Task: estimate the HSE06 hybrid DFT result for Cs4RbCuSb2 (space group R-3m) (+1% uniaxial strain parallel to [1-100]).
Answer: a 6.518 Å, unit-cell parameter c 29.68 Å, density 4.253 g/cm³, average nearest-neighbour interatomic distance 3.367 Å, d_min(Sb–first shell) 2.521 Å and longest Sb bond length in the first coordination shell 2.521 Å

Task: estimate the DFT (PBEsol) result for TaLi5Zn4 (space group P4/mmm).
Answer: second-order elastic constant C11 104.7 GPa, second-order elastic constant C12 32.33 GPa, second-order elastic constant C13 38.66 GPa, second-order elastic constant C33 46.82 GPa and second-order elastic constant C44 36.77 GPa

Task: estimate the DFT (PBEsol) result for TlAlPo2 (space group I4/mcm) (+4.5% isotropic strain within the (001) plane).
Answer: calculated VBM–CBM gap 0.00 eV

Q: What does PET-OMAD-S (machine-learned potential) give for Au8AgPb2 (space group C2/m) (remark: without LO-TO splitting)?
A: The highest optical phonon frequency at Γ is 159 cm⁻¹.

Task: estimate the r2SCAN meta-GGA result for ZrTiPt2Pd4 (space group P4/mmm).
Answer: reflectance R at λ = 589 nm 63.63 %, index of refraction at 589 nm 5.309, extinction coefficient at 589 nm 4.312, index of refraction at 193 nm 1.044 and extinction coefficient at 193 nm 2.033

Task: estimate the r2SCAN meta-GGA result for YPt2B2C (yttrium platinum borocarbide) (space group I4/mmm) (+2% uniaxial strain parallel to [001]).
Answer: cell volume per atom 13.0 Å3/atom

Q: What does r2SCAN meta-GGA give for In3AlN2P2 (space group Cm)?
A: The density is 5.121 g/cm³, the average nearest-neighbour interatomic distance is 2.191 Å, the a is 13.98 Å, the unit cell dimension b is 3.675 Å, the unit-cell parameter c is 6.534 Å and the conventional-cell β is 117.0 deg.

Task: estimate the DFT (PBEsol) result for Sc2FeZn4Ge2 (space group I4/mmm) (lattice fixed to that of Sc2FeAl4Ge2).
Answer: average DOS within approximately ±0.2 eV of the Fermi level 0.553 states/eV per atom, spin polarisation of the electronic states near the Fermi level -33.83 %, polycrystalline shear modulus in the Voigt-Reuss-Hill approximation 41.95 GPa, Hill-averaged Young's modulus 108.7 GPa, second-order elastic constant C11 143.3 GPa and second-order elastic constant C12 39.35 GPa